{"formula": "an O vacancy with added H and F near the interface of amorphous SiO2 on amorphous InGaZnO4", "case": "1.3 Å into the amorphous InGaZnO4 from interface 1", "xc": "r2SCAN meta-GGA", "remark": "one site in one model; shallow levels aren't counted", "equilibrium charge state over the entire bandgap of amorphous InGaZnO4 [e]": 2}
{"formula": "C-on-O substitutional defect near the amorphous Al2O3/amorphous InGaZnO4 heterointerface", "case": "distance from interface 1 into the amorphous InGaZnO4: 2.8 Å", "xc": "r2SCAN meta-GGA", "remark": "one site in one model; shallow levels aren't counted; includes a wider rearrangement of the stack", "equilibrium charge state over the entire bandgap of amorphous InGaZnO4 [e]": 4}